Computed values

Crystal, Space group, System, Functional, EA [eV]
CaMn₄Si₅O₁₅(011̄), P1̄, "outermost layer half a layer of O, subsurface Mn (out of MnO), O (out of MnO), half a layer of O and Si, from the bulk band edges", HSE06, 2.23
rhombohedral boron carbide(101̄1), R3̄m, "outermost layer half a layer of B, subsurface C, from the bulk band edges", r2SCAN, 4.88